Si(001) surface with 2 Ge, 1 Si and 2 H atoms added (configuration 133726)
functional: PBEsol
relative energy (starting structure = 0): -1.62 eV